| Crystal | Space group | measured | Theory | ΔHf [eV/atom] |
|---|---|---|---|---|
| monoclinic PtPd3I4Br4 | P21, #4 | - | r2SCAN meta-GGA | -0.33 |
| tetragonal MnCa8Ge | P4/nmm, #129 | - | r2SCAN meta-GGA | -0.18 |
| orthorhombic Ba2SiO4 | Pnma | formation enthalpy = -2287.8 kJ/mol (298 K) | r2SCAN meta-GGA | -3.26 |
| trigonal Zn4MgCaN4 | P-3m1, #164 | - | r2SCAN meta-GGA | -0.43 |
| rhombohedral ordered Ga0.5Al0.5GeSi2Te | R-3m, #166 | - | r2SCAN+rVV10 | -0.17 |
| kyawthuite (BiSbO4) | - | - | r2SCAN meta-GGA | -1.52 |
| RbLaIn4I8 | P1 | - | r2SCAN+rVV10 | -1.02 |
| orthorhombic Al3CuSb2Te2 | Pmc21, #26 | - | r2SCAN meta-GGA | -0.34 |